Calculated properties

r2SCAN+rVV10 predicts that trigonal Nb₃S₄ (space group P-3m1) has an imaginary part of the interband dielectric function at 3 eV of 12 and an imaginary part of the interband dielectric function at 5 eV of 8.1.